First-principles data

1. rhombohedral NiAg2O2 [R-3m]: r2SCAN+U first-neighbor distance r(Ni–O) 2.02 Å, first-neighbor distance r(Ag–O) 2.42 Å
2. CsBe2(BO3)F2 [R32]: r2SCAN meta-GGA first-neighbor distance r(B–O) 1.37 Å, first-neighbor distance r(Be–F) 1.53 Å, first-neighbor distance r(Cs–F) 2.97 Å